Simulation summary

Task: estimate the r2SCAN+rVV10 result for a gain peak (mostly the antisymmetric stretch of H bonded to B and Si) in the infrared difference spectrum (after less before, reacting groups only, field normal to the surface, 20 cm-1 line width) of the step B2H6(g) → BH3* + BH3(g) (at the two atoms of one dimer (bare Si and bare Si)) on otherwise H-covered Si(001)-2×1 (2.4 nm² cell) (remark: not checked against measurements; the product may have lower forms).
Answer: increase in infrared intensity per cell (equivalent single line of the same height) 1.6 km/mol

Task: estimate the r2SCAN+rVV10 result for a substrate-free HfO2 film with a thickness of 6 cation layers, cut parallel to the (100) plane of the polar Pca21 crystal (polar axis along c, 1×2 cell, no passivation, 1 Hf replaced by Nb and 1 O replaced by N per 51 Å² cell, dopants in the first cation layer) (remark: not checked against measurements; the doped film is only metastable).
Answer: layer-resolved mean bond-vector change on doping, cation layer 1 from the dopant side 0.10 angstrom, layer-resolved mean bond-vector change on doping, cation layer 2 from the dopant side 0.07 angstrom, layer-resolved mean bond-vector change on doping, cation layer 3 from the dopant side 0.02 angstrom, layer-resolved mean bond-vector change on doping, cation layer 4 from the dopant side 0.01 angstrom, layer-resolved mean bond-vector change on doping, cation layer 5 from the dopant side 0.01 angstrom and layer-resolved mean bond-vector change on doping, cation layer 6 from the dopant side 0.00 angstrom

Q: What does HSE06 ΔSCF on r2SCAN geometries give for Y-site Hf in bixbyite Y2O3 (charge -1, on the Y site with 6 O at 2.25 to 2.33 Å, atom: Hf with 6 O at 2.08 to 2.76 Å, part of the defect) (remark: such values missed their lab check, which had only other elements; the frozen core may make Hf's shifts 10 to 20% too large)?
A: The Hf 4f binding energy minus that of hafnium substituting for yttrium in charge state +1 is -1.75 eV.

Task: estimate the HSE06-D3(BJ)//r2SCAN+rVV10 result for the reaction O-H* + O-La(OH)2* → (O)2La(OH)* + H2O (condensation; following O-H* + LaCp3 → O-La(C5H5)2* + CpH and then O-La(C5H5)2* + H2O → O-La(C5H5)(OH)* + CpH and then O-La(C5H5)(OH)* + H2O → O-La(OH)2* + CpH; the grafted La is bonded to one O and two OH of the surface) on hydroxylated α-Al2O3(0001), with 15.3 bridging OH per nm² (slab area 1.37 nm² per cell).
Answer: calculated band gap of the thin slab before the reaction step (surface states included) 5.33 eV, highest occupied orbital energy E_HOMO of the unreacted slab (vacuum level at zero) -6.20 eV, slab LUMO energy relative to vacuum before the reaction step -0.87 eV, calculated band gap of the thin slab at the transition state (surface states included) 5.31 eV, calculated HOMO–LUMO gap of the thin slab after reaction (including surface states, any gaseous by-product removed) 4.99 eV and slab HOMO energy vs. vacuum after reaction (any gas-phase product removed) -5.91 eV

Task: estimate the r2SCAN result for an O atom (bonded to 1 In and 2 Ga; 2.73 Å from the defect) at an O vacancy holding two H (charge +2; as one H on metal and a hydroxyl; the missing O was bonded to 1 In and 2 Ga; nearest metals Ga at 1.8 Å, Ga at 2.0 Å, In at 2.6 Å, In at 3.3 Å and In at 3.3 Å) in amorphous In-Ga-O with In:Ga = 2:1 (remark: such values missed their lab check; a learned potential made the glass; includes a lasting rearrangement of the glass).
Answer: electric quadrupole coupling constant C_Q of the O-17 nucleus 5.39 MHz and quadrupole asymmetry parameter η 0.38

Task: estimate the RPBE result for a single W adatom on Al(111) with 0.25 ML Pd substituted into the top layer (remark: not checked against measurements; the adatom is metastable, as it's lower once it enters or rearranges the surface; it may sink or react before it hops; the adatom is partly embedded, or the surface buckles under it; functionals disagree on its spin; the added element's arrangement is assumed).
Answer: activation energy for adatom hopping along the easiest direction 1.198 eV and energy barrier for the exchange mechanism with a surface atom 0.019 eV

Q: What does all-electron r2SCAN ΔSCF on r2SCAN+rVV10 geometries give for an Os atom (bonded to 4 O) of gaseous osmium tetroxide (OsO4) (molecule in isolation) (remark: its lab check passed, but lacked some of these elements; less sure for a transition metal in a compound)?
A: The core-level Os 4f7/2 binding-energy shift (relative to Os bonded to 10 C in gaseous OsCp2) is 8.63 eV.

Q: What does r2SCAN+rVV10 give for a loss peak (mostly the O-H stretch of OH bonded to Si) in the infrared difference spectrum (after less before, reacting groups only, field normal to the surface, 20 cm-1 line width) of the step O-H* + MoO2Cl2 → O-MoO2Cl* + HCl on Si0.5Ge0.5(100) with each dimer bearing OH at its Si end and H at its Ge end, on alternating sides from dimer to dimer along the row (supercell cross-section 1.2 nm²) (remark: not checked against measurements; one random arrangement of the alloy; the product may have lower forms)?
A: The IR intensity loss per cell (equivalent single line of the same peak height) is 44 km/mol.